Calculated properties

DFT-PBEsol gives Hf/graphene (single adatom) (remark: the same calculation in r2SCAN+rVV10 missed its lab check on metal adatoms; functionals disagree on its spin) an adatom binding energy relative to the free atom (negative = bound) of -1.957 eV.
HSE06 (partly with r²SCAN force constants) + T-matrix and Boltzmann transport predicts that antimony at the germanium position in zinc-blende GeSi (ordered cell, defect charge +1, defect density 1e20 cm⁻³, scattering by free carriers not included) (remark: the same calculation in r2SCAN missed its lab check on dopants that give free carriers; the real, disordered material conducts heat much less well) has a mean phonon-defect scattering rate τ⁻¹ at a frequency of 0.5 THz of 0.0047 ns⁻¹, a mean phonon-defect scattering rate τ⁻¹ at a frequency of 1 THz of 0.091 ns⁻¹, a mean phonon-defect scattering rate τ⁻¹ at a frequency of 1.5 THz of 0.65 ns⁻¹, a mean phonon-defect scattering rate τ⁻¹ at a frequency of 2 THz of 4.2 ns⁻¹, a mean phonon-defect scattering rate τ⁻¹ at a frequency of 3 THz of 44 ns⁻¹ and a mean phonon-defect scattering rate τ⁻¹ at a frequency of 4 THz of 22 ns⁻¹.